First-principles data

| Compound | Symmetry | System | Method | Remark | Work function [eV] |
|---|---|---|---|---|---|
| CuAl5(101) surface | P4/mmm | 8.2 Å film | vdW-DF3-opt2 | - | 4.03 |
| CaRhZn | Pnma | (010) surface, 8.7 Å film | DFT (LDA) | - | 2.98 |
| NbSnS2Se2 | C2/m | 2D slab, 1 layer | r²SCAN+D3(BJ) | - | 5.55 |
| CoNiCu3(11-20) surface | R3m | 3.7 Å film | r²SCAN+rVV10 | - | 4.47 |
| Mg8Bi(100) surface | I4/mmm | 14.6 Å film | DFT (LDA) | - | 3.57 |
| Au5Cu4Ge(110) surface | P4/mmm | 6.6 Å film | DFT-HSE06 | - | 4.88 |
| La8AgCu2(010) surface | C2/m | 7.7 Å film | r²SCAN+SOC | - | 2.90 |
| BaPdSn(001) surface | P2_13 | 10.6 Å film | MS-PBEl | - | 3.09 |
| CrIr2Rh | I4/mmm | (100) surface, 5.7 Å film | DFT (LDA) | - | 5.00 |
| Sc3Mo4(100) surface | I4/mmm | 4.8 Å film | HISS | - | 3.38 |
| Sc3Pd7(100) surface | C2/m | 14.1 Å film | DFT-HSE06 | - | 3.70 |
| IrNiSe4 | C2/m | 2D slab, 2 layers | r²SCAN+rVV10 | - | 5.55 |
| Fe5Co(11-20) surface | P-3m1 | 5.9 Å film | DFT-PBEsol | - | 4.98 |
| Ti6CuTe2(10-10) surface | P-62m | 18.3 Å film | HISS | - | 3.79 |
| NdNi2P2 | I4/mmm | (100) surface, 3.9 Å film | DFT-r2SCAN | - | 3.49 |
| Ba4Sr4Ca5(100) surface | I4/m | 22.2 Å film | DFT-r2SCAN | - | 2.32 |
| CaMgPt2Al | I-4m2 | (100) surface, 6.1 Å film | DFT-HSE06 | doubtful | 3.81 |
| TiMoN2(10-10) surface | P-3m1 | 9.8 Å film | DFT-PBEsol | - | 4.30 |
| Ni6AuZn5(001) surface | P2/m | 12.5 Å film | DFT-r2SCAN | doubtful: the cells may differ in a second way, such as a distortion that only some of them made, so their differences needn't come from the stated change | 4.73 |
| Fe2NiGa(100) surface | I4/mmm | 3.5 Å film | DFT (LDA) | - | 4.45 |
| AgCu3(110) surface | P4/mmm | 7.6 Å film | HSE12 | doubtful | 4.21 |
| Y2Hf2N3 | C2/m | (001) surface, 16.4 Å film | DFT-HSE06 | - | 3.74 |
| Au4Ag5In | - | film with its surfaces parallel to the (100) planes, about 7 Å thick (on the ordered crystal's own axes), with Pt for the outermost Ag | vdW-DF-C09 | doubtful | 5.11 |
| WCr | Imma | (001) surface, 17.0 Å film | DFT-HSE06 | - | 4.90 |
| HfNbTi2C4(010) surface | Cm | 4.7 Å film | DFT-HSE06 | - | 3.93 |
| SmCd2 | - | film with its surfaces parallel to the (10-10) planes, about 9 Å thick, with In for the outermost Cd | DFT-PBEsol | - | 4.37 |
| LaIrZn | - | film with its surfaces parallel to the (11-20) planes, about 11 Å thick | N12 | - | 3.05 |
| InAlAsSb(100) surface | Pmmn | 22.5 Å film | DFT-PBEsol | - | 4.20 |
| La6In2Al(10-10) surface | P-62m | 21.9 Å film | DFT-HSE06 | - | 2.63 |
| Mo2GaC | - | film with its surfaces parallel to the (10-10) planes, about 8 Å thick | vdW-DF3-opt1 | - | 4.50 |
| Y2Ni6B(111) surface | Fm-3m | 8.9 Å film | DFT-PBEsol | - | 3.78 |
| IrRhAl2(110) surface | Fm-3m | 10.5 Å film | DFT-r2SCAN | - | 5.05 |